{"formula": "Si(100)-(2×1), with one Cl on each dimer atom", "case": "one impact of a neutral 25 eV Ne atom, incident along the normal, on a line that passes 1.91 Å from Si 1.2 Å below the top and 0.14 Å from Si 2.5 Å below the top, slab at 0 K, at the moment of the greatest force on the projectile", "xc": "RPBE on r²SCAN geometries", "remark": "not checked against measurements; one trajectory, not a mean", "potential energy change ΔE_pot from the resting slab and far-off projectile [eV]": 16.88}